Computed values

[r²SCAN+rVV10] YCo2Si2 in I4/mmm: DOS within ~0.2 eV of EF = 0.467 states/eV per atom
[r²SCAN+D3(BJ)] ReMoS₄ in P2₁/m: E_f = -0.7 eV atom⁻¹
[DFT (PBEsol)] Pb5Ge4Si7 in Pm: DOS within ~0.4 eV of EF = 0.227 states/eV per atom
[DFT (r2SCAN)] HfBaAs₂ in P6₃/mmc: calculated band gap = 0.0 eV
[DFT (r2SCAN)] Ni₂LiIO₆ in R3: maximum spin magnetic moment on a single atom = 1.634 μ_B
[DFT (r2SCAN)] V2Fe in I4/mmm (remark: doubtful): DOS within ~0.2 eV of EF = 0.586 states/eV per atom, average electron speed at the Fermi level = 4.076 10⁵ m/s, spin polarization around the Fermi energy = 13.70 %, polycrystalline shear modulus in the Voigt-Reuss-Hill approximation = 102.8 GPa, Hill-averaged Young's modulus = 256.6 GPa, elastic constant C11 = 330.1 GPa
[MN12-SX] Pt5SSe8Te in P3m1, +2% biaxial strain in the (0001) plane, other dimensions held (remark: doubtful): calculated Eg (direct) = 0.873 eV
[r²SCAN+D3(BJ)] CH₃SiNO in Pnma: mean atomic volume = 12 Å3/atom
[DFT (r2SCAN)] Hf₄C₂GeZn in P-6m2: E_f = -0.8 eV atom⁻¹
[DFT (PBEsol)] NbCrBa₂O₆ in Fm-3m, +1.6% uniaxial strain along [111], other dimensions held (remark: not the ground state): conduction-band effective mass = 0.57 m0
[DFT (r2SCAN)] PdIr in I4₁/amd, on the lattice of IrNi: incompressibility = 585 GPa
[HSE12s] SiS₂ in P6₃/mmc: calculated band gap = 0.4 eV
[DFT (PBEsol)] VCoGe in Pnma, -0.8% biaxial strain in the (001) plane (remark: doubtful: the average over energy may be far from the value at the Fermi level itself, and can even change the other way): DOS within ~0.4 eV of EF = 0.909 states/eV per atom
[hybrid DFT (HSE06)] Cu₂PtSc₃ in P4/mmm: calculated band gap = 0.0 eV
[DFT (r2SCAN)] KLa2NbO6 in R3: E_f = -3.2 eV atom⁻¹
[RPA@r²SCAN] NbWAl2Rh2 in Imm2: E_f = -0.4 eV atom⁻¹